DFT results

[DFT-PBEsol] orthorhombic ordered Si0.5Ge0.125Sn0.375 (No. 25), +0.8% equibiaxial strain in (010): volume = 26 Å³ per atom
[SevenNet-0 (machine-learned potential)] Pb5S4Te (I-4m2) (remark: without LO-TO splitting): highest zone-center phonon frequency = 182 cm⁻¹